Computed values

Formula & Space group & Method & Remark & Result \\
\hline
CsSc$_2$Br$_6$ & C2/m, No. 12 & r2SCAN+rVV10 & - & crystal elongation from the Wulff construction 1.26; equilibrium crystal shape (ECS) flatness 1.08; Wulff area fraction of the main facet family 37 %; mean specific surface energy of the Wulff polyhedron 0.21 J m-2; formation energy of a 5-nanometer particle -1.858 eV/atom; sphericity Ψ of the equilibrium particle shape 0.911 \\
Y$_3$CoAl$_3$ & C2/m, No. 12 & r2SCAN meta-GGA & - & crystal elongation from the Wulff construction 1.01; equilibrium crystal shape (ECS) flatness 1.27; Wulff area fraction of the main facet family 28 %; mean specific surface energy of the Wulff polyhedron 1.161 J m-2; formation energy of a 5-nanometer particle -0.193 eV/atom; sphericity Ψ of the equilibrium particle shape 0.92 \\
In4Se3 & Pnnm & r2SCAN+rVV10 & - & crystal elongation from the Wulff construction 1.241; equilibrium crystal shape (ECS) flatness 1.11; Wulff area fraction of the main facet family 23 %; mean specific surface energy of the Wulff polyhedron 0.48 J m-2; formation energy of a 5-nanometer particle -0.445 eV/atom; sphericity Ψ of the equilibrium particle shape 0.93 \\
ZrGa$_2$ & Cmmm, No. 65 & r2SCAN+rVV10 & - & crystal elongation from the Wulff construction 1.04; equilibrium crystal shape (ECS) flatness 1.17; mean specific surface energy of the Wulff polyhedron 1.662 J m-2; formation energy of a 5-nanometer particle -0.402 eV/atom; sphericity Ψ of the equilibrium particle shape 0.93 \\
Ca2CuGa & P21/m & r2SCAN+rVV10 & - & crystal elongation from the Wulff construction 1.1; equilibrium crystal shape (ECS) flatness 1.28; Wulff area fraction of the main facet family 27 %; mean specific surface energy of the Wulff polyhedron 0.799 J m-2; formation energy of a 5-nanometer particle -0.131 eV/atom; sphericity Ψ of the equilibrium particle shape 0.92 \\
Mn2FeWO6 & R3 & r2SCAN meta-GGA & with most of the surface rearranged & crystal elongation from the Wulff construction 1; mean specific surface energy of the Wulff polyhedron 0.844 J m-2 \\
Ho$_3$Co$_2$Ge$_4$ & C2/m, No. 12 & r2SCAN meta-GGA & - & crystal elongation from the Wulff construction 1.05; equilibrium crystal shape (ECS) flatness 1.08; Wulff area fraction of the main facet family 19 %; mean specific surface energy of the Wulff polyhedron 1.29 J m-2; formation energy of a 5-nanometer particle -0.546 eV/atom; sphericity Ψ of the equilibrium particle shape 0.94 \\
Ga$_4$TeSe$_3$ & P6$_3$mc, No. 186 & r2SCAN+rVV10 & - & crystal elongation from the Wulff construction 1; Wulff area fraction of the main facet family 74 % \\
Co$_5$Ir$_2$ & C2/m, No. 12 & r2SCAN meta-GGA & - & crystal elongation from the Wulff construction 1.06; equilibrium crystal shape (ECS) flatness 1; mean specific surface energy of the Wulff polyhedron 2.305 J m-2; formation energy of a 5-nanometer particle 0.261 eV/atom; sphericity Ψ of the equilibrium particle shape 0.93 \\
Y10Sn4C3 & I4/mmm & r2SCAN meta-GGA & - & crystal elongation from the Wulff construction 1; equilibrium crystal shape (ECS) flatness 1.62; Wulff area fraction of the main facet family 47 %; mean specific surface energy of the Wulff polyhedron 0.899 J m-2; formation energy of a 5-nanometer particle -0.603 eV/atom \\
CeRuSn & C2/m, No. 12 & r2SCAN+rVV10 & - & crystal elongation from the Wulff construction 1.02; equilibrium crystal shape (ECS) flatness 1.309; Wulff area fraction of the main facet family 30 %; mean specific surface energy of the Wulff polyhedron 1.21 J m-2; formation energy of a 5-nanometer particle -0.471 eV/atom; sphericity Ψ of the equilibrium particle shape 0.92 \\
Y$_3$Rh & Pnma, No. 62 & r2SCAN meta-GGA & - & crystal elongation from the Wulff construction 1.05; equilibrium crystal shape (ECS) flatness 1.07; Wulff area fraction of the main facet family 20 %; mean specific surface energy of the Wulff polyhedron 1.11 J m-2; formation energy of a 5-nanometer particle -0.288 eV/atom; sphericity Ψ of the equilibrium particle shape 0.97 \\
Zr3N & R-3c & r2SCAN meta-GGA & - & crystal elongation from the Wulff construction 1.1; equilibrium crystal shape (ECS) flatness 1; mean specific surface energy of the Wulff polyhedron 1.922 J m-2; formation energy of a 5-nanometer particle -0.750 eV/atom; sphericity Ψ of the equilibrium particle shape 0.96 \\
D023 MnPd$_3$ & I4/mmm, No. 139 & r2SCAN meta-GGA & - & crystal elongation from the Wulff construction 1.01; equilibrium crystal shape (ECS) flatness 1; mean specific surface energy of the Wulff polyhedron 1.585 J m-2; formation energy of a 5-nanometer particle -0.175 eV/atom; sphericity Ψ of the equilibrium particle shape 0.93 \\
Li2Ni2C & P4/mmm & r2SCAN+rVV10 & - & crystal elongation from the Wulff construction 1; equilibrium crystal shape (ECS) flatness 1.25; Wulff area fraction of the main facet family 30 %; mean specific surface energy of the Wulff polyhedron 1.38 J m-2; formation energy of a 5-nanometer particle 0.086 eV/atom; sphericity Ψ of the equilibrium particle shape 0.92 \\
HfTiN$_2$ & P4/mmm, No. 123 & r2SCAN meta-GGA & - & crystal elongation from the Wulff construction 1.05; equilibrium crystal shape (ECS) flatness 1; mean specific surface energy of the Wulff polyhedron 1.58 J m-2; formation energy of a 5-nanometer particle -1.728 eV/atom; sphericity Ψ of the equilibrium particle shape 0.81 \\
breyite (CaSiO$_3$) & - & r2SCAN meta-GGA & - & crystal elongation from the Wulff construction 1.25; equilibrium crystal shape (ECS) flatness 1.5; Wulff area fraction of the main facet family 44 %; mean specific surface energy of the Wulff polyhedron 0.68 J m-2; formation energy of a 5-nanometer particle -3.184 eV/atom; sphericity Ψ of the equilibrium particle shape 0.795 \\
V13Cr3 & Amm2 & r2SCAN meta-GGA & - & crystal elongation from the Wulff construction 1.01; equilibrium crystal shape (ECS) flatness 1.01; mean specific surface energy of the Wulff polyhedron 2.861 J m-2; formation energy of a 5-nanometer particle 0.313 eV/atom; sphericity Ψ of the equilibrium particle shape 0.96 \\
Ta5N6 & P63/mcm & r2SCAN meta-GGA & - & crystal elongation from the Wulff construction 1; equilibrium crystal shape (ECS) flatness 1.021; mean specific surface energy of the Wulff polyhedron 2.18 J m-2; formation energy of a 5-nanometer particle -1.120 eV/atom; sphericity Ψ of the equilibrium particle shape 0.95 \\
Ca4Fe9O17 & C2 & r2SCAN meta-GGA & - & crystal elongation from the Wulff construction 1.17; equilibrium crystal shape (ECS) flatness 1.01; Wulff area fraction of the main facet family 24 %; mean specific surface energy of the Wulff polyhedron 1.08 J m-2; formation energy of a 5-nanometer particle -2.000 eV/atom; sphericity Ψ of the equilibrium particle shape 0.92 \\
Hg7Cd5 & C2/m & r2SCAN meta-GGA & - & crystal elongation from the Wulff construction 1.06; equilibrium crystal shape (ECS) flatness 1.1; mean specific surface energy of the Wulff polyhedron 0.35 J m-2; formation energy of a 5-nanometer particle 0.082 eV/atom; sphericity Ψ of the equilibrium particle shape 0.93 \\
Na$_2$Ti$_2$As$_2$O & I4/mmm, No. 139 & r2SCAN meta-GGA & - & crystal elongation from the Wulff construction 1; equilibrium crystal shape (ECS) flatness 3; Wulff area fraction of the main facet family 60 %; mean specific surface energy of the Wulff polyhedron 0.544 J m-2; formation energy of a 5-nanometer particle -1.341 eV/atom; sphericity Ψ of the equilibrium particle shape 0.76 \\
Cu3AuGa4Te8 & P1 & r2SCAN+rVV10 & - & crystal elongation from the Wulff construction 1.13; equilibrium crystal shape (ECS) flatness 1.05; Wulff area fraction of the main facet family 15 %; sphericity Ψ of the equilibrium particle shape 0.923 \\
defect chalcopyrite CdGa$_2$Se$_4$ & - & r2SCAN+rVV10 & - & crystal elongation from the Wulff construction 1.068; equilibrium crystal shape (ECS) flatness 1; Wulff area fraction of the main facet family 38 %; mean specific surface energy of the Wulff polyhedron 0.62 J m-2; formation energy of a 5-nanometer particle -0.609 eV/atom; sphericity Ψ of the equilibrium particle shape 0.95 \\
Ta$_8$Al & I4/mmm, No. 139 & r2SCAN meta-GGA & - & crystal elongation from the Wulff construction 1.06; equilibrium crystal shape (ECS) flatness 1; Wulff area fraction of the main facet family 34.5 %; mean specific surface energy of the Wulff polyhedron 2.55 J m-2; formation energy of a 5-nanometer particle 0.301 eV/atom; sphericity Ψ of the equilibrium particle shape 0.96 \\
Ga$_7$AlAs$_8$ & F-43m, No. 216 & r2SCAN+rVV10 & - & crystal elongation from the Wulff construction 1; equilibrium crystal shape (ECS) flatness 1; mean specific surface energy of the Wulff polyhedron 0.889 J m-2; formation energy of a 5-nanometer particle -0.296 eV/atom; sphericity Ψ of the equilibrium particle shape 0.92 \\
Nd2TcN3 & Immm & r2SCAN meta-GGA & - & crystal elongation from the Wulff construction 1.1; equilibrium crystal shape (ECS) flatness 1.029; Wulff area fraction of the main facet family 27 %; mean specific surface energy of the Wulff polyhedron 1.40 J m-2 \\
Ta$_3$GaSi & Cmmm, No. 65 & r2SCAN meta-GGA & - & crystal elongation from the Wulff construction 1.01; equilibrium crystal shape (ECS) flatness 1.01; mean specific surface energy of the Wulff polyhedron 2.465 J m-2; formation energy of a 5-nanometer particle -0.212 eV/atom; sphericity Ψ of the equilibrium particle shape 0.95 \\
V$_4$AlC$_3$ MAX phase & - & r2SCAN meta-GGA & - & crystal elongation from the Wulff construction 1.21; equilibrium crystal shape (ECS) flatness 1; Wulff area fraction of the main facet family 43 %; mean specific surface energy of the Wulff polyhedron 2.359 J m-2; formation energy of a 5-nanometer particle -0.407 eV/atom; sphericity Ψ of the equilibrium particle shape 0.92 \\
ZrNi4P2 & P42/mnm & r2SCAN meta-GGA & - & crystal elongation from the Wulff construction 1; equilibrium crystal shape (ECS) flatness 1.05; mean specific surface energy of the Wulff polyhedron 1.92 J m-2; formation energy of a 5-nanometer particle -0.664 eV/atom; sphericity Ψ of the equilibrium particle shape 0.95; proportion of the equilibrium crystal habit covered by {001} faces 4.2 % \\
ZnGeF$_6$ & Fm-3m, No. 225 & r2SCAN meta-GGA & - & crystal elongation from the Wulff construction 1; equilibrium crystal shape (ECS) flatness 1; Wulff area fraction of the main facet family 96 %; mean specific surface energy of the Wulff polyhedron 0.412 J m-2; formation energy of a 5-nanometer particle -2.574 eV/atom; sphericity Ψ of the equilibrium particle shape 0.83 \\
UCoSn & P-62m, No. 189 & r2SCAN meta-GGA & - & crystal elongation from the Wulff construction 1 \\